First-principles data

zinc-blende ZnS; mBJ; calculated largest gap near E_F 3.788 eV; calculated HOMO-LUMO gap 3.788 eV; vs observed: band gap 3.7 eV (zinc blende)
ordered SbCl1.5I1.5 [P31m], isolated sheet, 1 layer; LDA (remark: doubtful); IP 6.95 eV
rhombohedral InSe, isolated sheet, 3 layers; vdW-DF-cx; cleavage energy E_cl 0.30 J m⁻²
SnPtSe4 [C2/m], isolated sheet, 2 layers; HSEsol; calculated minimum vertical band gap 1.382 eV
(110) AlN surface [Fm-3m], 10.0 Å film; PBEsol; calculated band-gap energy 1.07 eV; vs observed: bulk AlN (2H, P63mc): band gap 6.2 eV (300 K)
(100) Ru3Ga surface [I4/mmm], 7.4 Å film; r²SCAN+rVV10 (remark: doubtful: it includes the strain energy of another functional's geometry); surface energy σ 2.84 J m⁻²
(100) In3NAs2 surface [Imm2], 8.0 Å film; PBEsol; mean nearest-neighbour (NN) spacing 2.289 Å; slab thickness between the outermost nuclei 6.963 Å; minimum nearest-neighbour distance 2.075 Å
YB6 [Pm-3m]; LDA; D(E) averaged from about 0.4 eV below to about 0.4 eV above E_F 0.124 states/eV per atom
ordered Ga0.75Al0.25P [Amm2], substitutional Pb impurity at the Ga site (site 2 of 2), 1 in 12; PBE; cell parameter a 3.930 Å; lattice parameter b 7.861 Å; unit-cell parameter c 11.12 Å; average nearest-neighbor distance at the 4-coordinate dopant site 2.682 Å; change in cell volume per atom 2.824 %
(010) Rh2Sn surface [Pnma], 6.3 Å film; SevenNet-l3i5 (machine-learned potential); surface energy σ 1.35 J m⁻²
Au3AlGa2Te6 [Cm]; PBEsol; heat of formation -0.15 eV/atom
(010) ordered Si0.75Ge0.25 surface [Cc], 6.7 Å film, hydrogen-capped; revPBE (remark: doubtful: it includes the strain energy of another functional's geometry); E_surf with the bulk solid and H2 molecules as reference states 0.066 J m⁻²
(111) Cu3Au-type HfRh3 surface, 4.5 Å film; PBE; mean nearest-neighbour (NN) spacing 2.647 Å; slab thickness between the outermost nuclei 2.146 Å; minimum nearest-neighbour distance 2.647 Å
(001) In2MoO6 surface [P4_2/mnm], 19.3 Å film; r2SCAN; surface energy σ 1.37 J m⁻²
W2MoS3Se3 [Cm], sheet, 2 layers; PBE+D3(BJ) (remark: doubtful); IP 5.26 eV
MoReS4 [Cm], isolated sheet, 1 layer; WC (remark: doubtful: it includes the strain energy of another functional's geometry); heat of formation -0.66 eV/atom